Compound & Case & Theory & Remark & Core-level In 3d5/2 binding-energy shift (relative to the substrate's own line) [eV] \\
\hline
clean amorphous InGaZnO$_{4}$ surface & surface In atom (bonded to 4 O, and to O of the adsorbate; 1.2 Å below the adsorbate-free surface's top heavy atom) beside reacted hexafluoroacetylacetone (enol) (split into C5HF6O2 (on In and Zn) and H (on O)), surface coverage 0.86 nm⁻² & HSE06 ΔSCF on r2SCAN+rVV10 geometries & its lab check passed, but had no case like this; one small patch, and a learned potential made the glass; other products may be lower & 0.58 \\